1. Cu at the [1-10]-tilt Σ11 (113) symmetric grain boundary in fcc Ir, replacing Ir, 8.16 solute atoms per nm²: PBEsol + SOC + Landauer transport (remark: the same calculation in r2SCAN missed its lab check on pure metals' clean boundaries; may not be converged) specific resistance added to the clean boundary's 0.257 fΩ m², specific resistance 0.585 fΩ m², mean electron reflection probability 53.1 %, Landauer conductance per area 0.9081 ×10¹⁵ S/m²
2. amorphous multicomponent oxide with In, Ga and Zn cations in a mole ratio of 2:1:1, Ga atom (bonded to 4 O; 3.73 Å from the defect) at interstitial H (charge +1; as a hydroxyl; nearest metals Zn at 2.6 Å, In at 2.6 Å, In at 2.6 Å, Zn at 3.0 Å and Ga at 3.0 Å): LAK on r2SCAN geometries (remark: such values missed their lab check; a learned potential made the glass) quadrupole coupling C_Q of ⁷¹Ga -17.5 MHz
3. amorphous In-Ga-Zn oxide (In:Ga:Zn = 1:3:2), In atom (with a share of the trapped electrons; neighbours O at 2.12, 2.18, 2.38 and 2.42 Å; nearest metal Ga at 2.64 Å; 2.2 Å from the defect) at an O vacancy holding one H (charge -1; as H on metal; the missing O was bonded to 1 In and 3 Ga; nearest metals Ga at 1.8 Å, Ga at 2.2 Å, In at 2.2 Å, Ga at 2.4 Å and Ga at 3.0 Å): DFT-r2SCAN (remark: not checked against measurements; a learned potential made the glass; metals trap two of the electrons, and in HSE06 such forms are almost never as stable as charge +1; includes a lasting rearrangement of the glass; without the cell's charged background, about 0.2 eV higher per unit of positive charge; with the core hole its sign may differ) initial-state In 1s binding-energy shift (relative to its element's mean in the defect-free film) 0.11 eV, initial-state In 1s binding-energy shift (relative to the same atom without the defect) -0.03 eV
4. Σ3 (111)[1-10] symmetric tilt grain boundary in fluorite NiSi2: DFT-r2SCAN (remark: not checked against measurements) work of separation 1.59 J/m²
5. gas-phase DEA reaction TaCl4Br + e⁻ → TaCl3Br⁻ + Cl: ωB97M-V//ωB97X-D3(BJ) (remark: not checked against measurements; a ground state's spin is unsure) thermochemical threshold energy at 0 K 1.49 eV
6. AlAs (space group F-43m), γ-line for a rigid shift of 1/2[1-10] on the (111) plane, shuffle set, εxx = εyy = −2% with x and y in the slip plane: DFT-r2SCAN (remark: not checked against measurements) unstable stacking fault energy (also relaxed sideways) 1076 mJ/m², fraction of the slip at the energy's maximum (also relaxed sideways) 0.5
7. the reaction Co(acac)3* → Co(CH3C(O)CHC(CH2)O)(acac)2* + H* on Co/Si-terminated CoSi(100), acac: acetylacetonate: harmonic transition-state theory on RPBE//rev-vdW-DF2 log10 of the backward rate constant in s⁻¹ (300 °C, per site at unit coverages) 3.1, log10 of the reaction probability per collision from the gas (300 °C) -24.2
8. gaseous BBr3(OMe2), name: tribromo(dimethyl ether)boron: ωB97M-V//ωB97X-D3(BJ) change in the cation's energy on relaxing from the neutral's geometry -0.51 eV